Calculated properties

## sodium platinum hydride (Na2PtH6) [Fm-3m], Na self-interstitial, in equilibrium with the phases into which the crystal would decompose
r2SCAN with HSE06 band edges results
formation energy with the Fermi level at midgap: -0.77 eV

## yttrium tantalum nitride (YTa3N6) [P21/m], (10-1) slab, outermost layer N, subsurface Ta
DFT (r2SCAN) results
offset of occupied surface levels above the VB edge: 0.31 eV
mean tensile surface stress (τ_11 + τ_22)/2: 0.3 N/m

## protactinium rhodium antimonide (Pa3Rh3Sb4) [I-43d], H at an interstitial site
r2SCAN with HSE06 band edges results
unpaired electron count at charge +1: 0.00
unpaired electron count at charge 0: 1

## barium iridium oxide (Ba2Ir3O10) [C2/m], (001) slab, outermost layer half a plane of O, subsurface IrO2
DFT (r2SCAN) results
surface relaxation Δz of the outer O atoms (relative to the slab center, outward positive): -0.16 Å

## manganese cobalt germanide (Mn3Co4Ge) [I4/mmm], (101) slab, outermost layer Co, subsurface Mn, Co, Mn, Co and Mn
DFT (r2SCAN) results
WF: 4.2 eV

## Si2.875Fe0.125N4 [P63/m], random alloy
DFT (r2SCAN) results
V/N: 10 Å3/atom

## IrI2Cl [C2/m]
r2SCAN+rVV10 results
single-layer ionization energy (IE): 5.68 eV
electron affinity of an isolated layer: 3.91 eV
geometric thickness of one layer (without vdW radii): 3.00 Å
interlayer distance in the bulk crystal: 6.38 Å
shortest interlayer contact: 3.95 Å

## silver palladium gallium oxide (AgPdGaO4) [Imma], (110) slab, outermost layer half a plane of Ag, subsurface 2 O, from the bulk band edges
hybrid DFT (HSE06) results
electron affinity χ: 4.9 eV